Compound & Symmetry & System & Method & Remark & Result \\
\hline
AlFe$_6$Si & P4/mmm, No. 123 & - & DFT-r2SCAN & - & density of states within about 0.4 eV of the Fermi level 0.452 states/eV per atom; spin polarisation near the Fermi level -14.57 %; largest spin moment on one atom 2.618 μB \\
Y2Ni3ZnGa4 & P-4m2 & neutral Ni vacancy (5-fold site), 30-atom cell & DFT-HSE06 & - & density of states within about 0.4 eV of the Fermi level 0.466 states/eV per atom \\
SnPtLa & P31m, No. 157 & - & r2SCAN+rVV10 & - & density of states within about 0.4 eV of the Fermi level 0.355 states/eV per atom \\
Zr$_3$SiO & Cmcm, No. 63 & substitutional Pb impurity at the Zr site (site 2 of 2), 5.56% Pb doping & DFT-HSE06 & - & density of states within about 0.4 eV of the Fermi level 0.341 states/eV per atom \\
Hf3MnN & Cmcm & neutral N vacancy, 30-atom cell & DFT-HSE06 & - & density of states within about 0.4 eV of the Fermi level 0.513 states/eV per atom \\
Ba3Zn4Ga2 & C2/m & neutral Ga-on-Zn antisite (next to 2 Ga and 1 Zn), 27-atom cell & DFT-r2SCAN & - & density of states within about 0.4 eV of the Fermi level 0.806 states/eV per atom \\
CaNiN (calcium nickel nitride) & P4$_2$/mmc, No. 131 & substitutional Pd impurity at the Ni site, 12.5% Pd doping & DFT-HSE06 & - & density of states within about 0.4 eV of the Fermi level 0.369 states/eV per atom \\
GaTi$_3$O & Cmcm, No. 63 & - & OFR2 & - & density of states within about 0.4 eV of the Fermi level 0.659 states/eV per atom \\
RhTi$_2$ & I4/mmm, No. 139 & substitutional Zn impurity at the Rh site, 1 in every 9 substituted & DFT-HSE06 & - & density of states within about 0.4 eV of the Fermi level 0.408 states/eV per atom \\
Sn$_2$Pd$_4$Ca & I4/mcm, No. 140 & - & r2SCAN+D3(BJ)-ATM & - & density of states within about 0.4 eV of the Fermi level 0.372 states/eV per atom \\
cubic Laves phase Rh$_2$La & - & substitutional Ni impurity at the Rh site, 1 in every 16 substituted & r2SCAN+rVV10 & doubtful: the average over energy may be far from the value at the Fermi level itself, and can even change the other way & density of states within about 0.4 eV of the Fermi level 0.566 states/eV per atom \\
Sn$_3$Ti$_5$ & P6$_3$/mcm, No. 193 & - & DFT-PBEsol & - & density of states within about 0.4 eV of the Fermi level 0.931 states/eV per atom \\
Co$_3$RuSi$_4$ & P4/mmm, No. 123 & - & DFT-r2SCAN & - & density of states within about 0.4 eV of the Fermi level 0.648 states/eV per atom \\
Al$_4$PtCo$_2$Ru & C2/m, No. 12 & substitutional Zn impurity at the Co site, 1 in every 8 substituted & DFT-PBEsol & - & density of states within about 0.4 eV of the Fermi level 0.339 states/eV per atom; spin polarisation near the Fermi level 1.87 %; net spin moment of the cell 1.175 μB; largest spin moment on one atom 0.371 μB \\
Y$_5$Si$_3$ & P6$_3$/mcm, No. 193 & substitutional Ca impurity at the Y site (15-fold site), 10% Ca doping & DFT-HSE06 & - & density of states within about 0.4 eV of the Fermi level 0.407 states/eV per atom \\
SnGaAg$_6$ & P4/mmm, No. 123 & substitutional Pd impurity at the Ag site (next to 8 Ag and 4 Ga), 1 in every 24 substituted & HSEsol & - & density of states within about 0.4 eV of the Fermi level 0.259 states/eV per atom \\
Ag2Ga2Te3Se & Fmm2 & - & AM05 & - & density of states within about 0.4 eV of the Fermi level 0.138 states/eV per atom; energy of mixing from AgGaTe2 and AgGaSe2 in the P-4m2 structure 7.404 meV/atom \\
NiCoHf$_2$Ge$_4$ & Pm, No. 6 & - & DFT (LDA) & - & density of states within about 0.4 eV of the Fermi level 0.450 states/eV per atom \\
Pt$_4$Ti$_3$Si$_4$ & C2/m, No. 12 & neutral Pt vacancy, 33-site supercell & DFT-HSE06 & - & density of states within about 0.4 eV of the Fermi level 0.319 states/eV per atom \\
Mo$_3$Se$_3$I & R$\bar{3}$, No. 148 & neutral Mo vacancy, 28-site supercell & GFN1-xTB (tight binding) & - & density of states within about 0.4 eV of the Fermi level 0.945 states/eV per atom \\
Al$_4$TaTi & Cmcm, No. 63 & - & DFT-HSE06 & - & density of states within about 0.4 eV of the Fermi level 0.330 states/eV per atom \\
Ti$_3$MgN & R$\bar{3}$m, No. 166 & substitutional Zr impurity at the Ti site, 1 in every 21 substituted & SG4 & - & density of states within about 0.4 eV of the Fermi level 0.742 states/eV per atom \\
Al$_2$MoNbTi & P$\bar{1}$, No. 2 & - & MS-B86bl & - & density of states within about 0.4 eV of the Fermi level 0.717 states/eV per atom \\
Co$_4$YBaP$_4$ & P4/mmm, No. 123 & neutral interstitial N atom, 40-site supercell & DFT-r2SCAN & doubtful: the cells may be in different spin or electronic states, so their differences needn't come from the stated change & density of states within about 0.4 eV of the Fermi level 0.513 states/eV per atom \\
Pd$_{17}$InTi$_9$ & I4mm, No. 107 & - & DFT-PBEsol & - & density of states within about 0.4 eV of the Fermi level 0.592 states/eV per atom \\
NbHf$_3$Sc$_2$N$_6$ & C2/m, No. 12 & substitutional S impurity at the N site (site 1 of 2), 1 in every 18 substituted & r2SCAN+SOC & - & density of states within about 0.4 eV of the Fermi level 0.240 states/eV per atom \\
GaIr$_3$La$_2$ & R$\bar{3}$m, No. 166 & substitutional Pd impurity at the Ir site, 1 in every 12 substituted & DFT-PBEsol & - & density of states within about 0.4 eV of the Fermi level 0.551 states/eV per atom \\
Sc6Sn2O & P-3m1 & neutral Sc-on-Sn antisite, 27-atom cell & DFT-PBEsol & - & density of states within about 0.4 eV of the Fermi level 1.071 states/eV per atom \\
TiF (titanium(I) fluoride) & - & freestanding sheet & DFT-PBEsol & - & density of states within about 0.4 eV of the Fermi level 0.396 states/eV per atom \\
RuLaSi$_2$ & P2$_1$/m, No. 11 & - & r2SCAN+SOC & - & density of states within about 0.4 eV of the Fermi level 0.394 states/eV per atom \\
ZnIr$_4$La$_2$Ge$_3$ & P$\bar{4}$m2, No. 115 & substitutional Hg impurity at the Zn site, 1 in every 4 substituted & N12 & - & density of states within about 0.4 eV of the Fermi level 0.567 states/eV per atom \\
Ti$_5$Sb$_3$ & P6$_3$/mcm, No. 193 & substitutional W impurity at the Ti site (8-fold site), 1 in every 20 substituted & DFT-PBEsol & - & density of states within about 0.4 eV of the Fermi level 1.005 states/eV per atom; spin polarisation near the Fermi level 3.88 %; net spin moment of the cell 2.902 μB; largest spin moment on one atom 0.212 μB \\